chalcopyrite AgGaTe<sub>2</sub> / LDA / formation energy -0.22 eV per atom [measured: formation enthalpy = -140.2 kJ/mol]
Ga<sub>2</sub>AlBN<sub>4</sub> (No. 111) / r²SCAN+D4 (remark: doubtful: it includes the strain energy of another functional's geometry) / formation energy -0.94 eV per atom
Hg<sub>4</sub>TeS<sub>3</sub> (No. 215) / PBE / formation energy -0.17 eV per atom
tantalum vanadium nitride TaVN (No. 156) / RPBE / formation energy -0.73 eV per atom
Sb2AlP3 (I-4m2) / PET-OMAD-S (machine-learned potential) / formation energy 0.17 eV per atom
zirconium tantalum silicide ZrTaSi<sub>2</sub> (No. 166) / PBEsol / formation energy -0.44 eV per atom
Rh-Ag-Cu compound RhAgCu<sub>2</sub> (No. 156) / PBEsol / formation energy 0.14 eV per atom
Li-Sc-Al compound LiScAl<sub>6</sub> (No. 225) / PBE / formation energy -0.28 eV per atom
Ga<sub>2</sub>AlNAs<sub>2</sub> (No. 119) / PET-MAD-S 1.6 (machine-learned potential) / formation energy -0.29 eV per atom
HfC2 (P6/mmm) / MACE-MPA-0 (machine-learned potential) / formation energy 0.70 eV per atom
SrMg2As2 (P-3m1) / LDA / formation energy -1.00 eV per atom
Ta2WCN2 (P3m1) / r2SCAN / formation energy -0.90 eV per atom